Simulation summary

With GGA-PBEsol, we obtain for MnFePtAl (F-43m) a compression modulus of 213 GPa. With PET-OMat-S (machine-learned potential), we obtain for MgHg2ZnTeS3 (Cm) a compression modulus of 48 GPa. With PET-MAD-S 1.6 (machine-learned potential), we obtain for Ag7P (Fm-3m, no. 225) a compression modulus of 87 GPa. With SevenNet-l3i5 (machine-learned potential), we obtain for ordered Cr2Al0.5In0.5B2 (C2/m, no. 12) a compression modulus of 190 GPa. With DFT-LDA, we obtain for CsRbK2ZnP2 (R3m, no. 160) a compression modulus of 19 GPa. With HSE, we obtain for Ca3MgCdAl (I4/mmm) a compression modulus of 31 GPa. With PET-MAD-S 1.6 (machine-learned potential), we obtain for CsLiZnF6 (P312) a compression modulus of 22 GPa. With r²SCAN, we obtain for PdFeOTe (P4/nmm) (remark: doubtful: it relaxed to a cell whose proportions differ from the given one's by over 8%) a compression modulus of 88 GPa.